Calculated properties

[rev-vdW-DF2] solid Zn4(dmae)4(Et)4, molecular crystal, space group P21/c, 4 formula units per primitive cell, an ordered model of a disordered crystal: mean Zn-O bond length = 2.001 Å, mean Zn-C bond length = 1.983 Å, mean Zn-N bond length = 2.247 Å, shortest intermolecular hydrogen–hydrogen contact distance = 2.20 Å, closest intermolecular C···H contact = 2.88 Å, shortest intermolecular carbon–carbon contact distance = 3.53 Å
[rev-vdW-DF2] solid Zn(tmeda)(C3F5O2)(Et) (C3F5O2 has SMILES O=C([O-])C(F)(F)C(F)(F)F), molecular crystal, space group P21/c, 4 formula units per primitive cell: mean Zn-O bond length = 2.031 Å, mean Zn-C bond length = 1.978 Å, mean Zn-N bond length = 2.165 Å, closest intermolecular C···H contact = 2.67 Å, shortest intermolecular hydrogen–hydrogen contact distance = 2.13 Å, closest intermolecular O···H contact = 2.46 Å